Simulation summary

C16H48Ge4In2P2 [P-1] by rVV10 → formation energy -0.16 eV/atom
trippkeite copper(II) metaarsenite, -0.75% isotropic strain within the (110) plane by rev-vdW-DF2 (remark: doubtful) → hole mass (harmonic mean over directions) 3.070 m_e
YCa₃ [Cmmm, No. 65] by r²SCAN → formation energy 0.09 eV/atom
Ag₃KRb₂Sb₂ [R3̄m, No. 166], +2% biaxial strain in (101̄0), no Poisson relaxation by r²SCAN → theoretical smallest direct gap 1.655 eV
HgCd3Se2Te2 [R3m], -1% biaxial strain in the (10-10) plane by PBEsol → energy relative to the unstrained cell 1.233 meV/atom, mean in-plane stress, positive in tension -0.632 GPa
KSnTe2 [I4/mcm] by SevenNet-l3i5 (machine-learned potential) → lowest optical phonon at the zone centre (negative if imaginary) -52.14 cm⁻¹
Zr3SnN [Cmcm] by PBEsol → formation energy -1.16 eV/atom
Cu₈NiCoPt₄ [P2/m, No. 10] by MACE-MPA-0 (machine-learned potential) → formation energy -0.05 eV/atom
C₇H₁₁NO₅ [P1̄, No. 2], uniaxial strain ε = +1% along [010] by r²SCAN (remark: doubtful) → mean electron effective mass 6.81 m_e
LaIrCu [Imma] by PET-MAD-S 1.6 (machine-learned potential) → volume 18.2 Å³/atom
BiOsCa₂O₆ [R3̄, No. 148], -3% biaxial strain in (0001), no Poisson relaxation by r²SCAN → net magnetic moment 0.30 μB/atom
FeNi7B4 [Cmm2] by HSEsol → theoretical band gap 0.00 eV
Sc2CoAgAl4 [Amm2] by PBEsol → theoretical band gap 0.00 eV
nickel diselenide (NiSe₂) [Pa3̄, No. 205] by PBEsol+DMFT → largest lasting moment of a d shell in the paramagnet 0.185 μB, largest instantaneous moment of a d shell 1.074 μB, mass enhancement of the quasiparticles 1.318
Ru4PdGa5 [P4/mmm] by PET-MAD-S 1.6 (machine-learned potential) (remark: without LO-TO splitting) → highest zone-center phonon frequency 229 cm-1
Fe₂NpSi₂ [I4/mmm, No. 139], +4.5% biaxial strain in (001), no Poisson relaxation by SCAN+rVV10 (remark: doubtful) → net magnetic moment 0.10 μB/atom